With r2SCAN, we obtain for an In atom (bonded to 5 O and 1 H; to 6 O without the defect; 1.97 Å from the defect) at an O vacancy holding one H (charge +1; as H on metal; the missing O was bonded to 2 In and 2 Ga; nearest metals Ga at 1.8 Å, In at 2.1 Å, Ga at 2.3 Å, In at 2.5 Å and In at 3.6 Å) in amorphous InGaZnO4 quenched at 270 K/ps (remark: such values missed their lab check, which had only other elements; a learned potential made the glass) a C_Q(¹¹⁵In) of 104 MHz and an electric-field-gradient (EFG) asymmetry η of 0.80.